First-principles data

An In atom (neighbours O at 2.08, 2.16, 2.17, 2.17, 2.32 and 2.32 Å; nearest metal Ga at 3.02 Å; 3.78 Å from the defect) at interstitial H (charge +1; as a hydroxyl; nearest metals In at 2.4 Å, Ga at 2.4 Å, Ga at 2.5 Å, In at 2.6 Å and In at 3.8 Å) in a-InGaO (In:Ga = 1:1) was studied in r²SCAN (remark: such values missed their lab check, which had only other elements; a learned potential made the glass), where its quadrupole coupling C_Q of ¹¹⁵In equals -173 MHz and its field-gradient asymmetry η equals 0.32.